DFT results

rhombohedral Cd3 S4 Sb2 Te2 (R-3m) was studied in rVV10, where its electron effective mass equals 0.33 electron masses.